Computed values

r2SCAN gives a Zn atom (bonded to 4 O; 2.54 Å from the defect) at interstitial H (charge +1; as a hydroxyl; nearest metals Zn at 2.5 Å, Ga at 2.5 Å, Zn at 2.5 Å, Ga at 2.7 Å and Zn at 3.0 Å) in amorphous InGaZnO4 of low density (5.53 g/cm³) (remark: not checked against measurements; a learned potential made the glass; without the cell's charged background, about 0.2 eV higher per unit of positive charge; with the core hole its sign may differ) an initial-state Zn 1s binding-energy shift (relative to its element's mean in the defect-free film) of 0.46 eV and an initial-state Zn 1s binding-energy shift (relative to the same atom without the defect) of 0.52 eV.